Computed values

Task: estimate the DFT-r2SCAN result for RbKAuAs (Ama2).
Answer: lattice constant a 6.401 Å, lattice constant b 7.664 Å, lattice constant c 10.21 Å, density 5.256 g/cm³, mean distance to the nearest neighbour 2.974 Å and shortest distance from Au to its first shell of neighbours 2.504 Å

Q: What does DFT-r2SCAN give for BaRhGe3 (Fmm2)?
A: The lattice constant a is 6.421 Å, the lattice constant b is 6.431 Å, the lattice constant c is 10.28 Å, the density is 7.165 g/cm³, the mean distance to the nearest neighbour is 2.672 Å and the mean distance from Ge to its 4 nearest neighbours is 2.660 Å.

Task: estimate the DFT-r2SCAN result for CuAu-ordered GaAlN2 (P-4m2) (at 6 GPa).
Answer: lattice constant a 3.112 Å, lattice constant c 4.382 Å, density 4.880 g/cm³, mean distance to the nearest neighbour 1.889 Å, shortest distance from Al to its first shell of neighbours 1.874 Å and longest distance from Al to its first shell of neighbours 1.874 Å

Task: estimate the DFT-r2SCAN result for orthorhombic W₅Ta (Cmmm, #65) (under uniaxial strain of -3.6% in the [001] direction).
Answer: lattice constant a 4.569 Å, lattice constant b 9.665 Å, lattice constant c 4.342 Å, density 19.05 g/cm³, mean distance to the nearest neighbour 2.693 Å and shortest distance from Ta to its first shell of neighbours 2.712 Å